Calculated properties

Task: estimate the LAK on r2SCAN geometries result for an O atom (bonded to 1 In and 2 Ga at 1.84 to 2.15 Å) in low-density a-InGaZnO4 (ρ = 5.53 g/cm³) (no defects, quench #6) (remark: such values missed their lab check; a learned potential made the glass).
Answer: ¹⁷O quadrupole coupling constant (C_Q) 5.45 MHz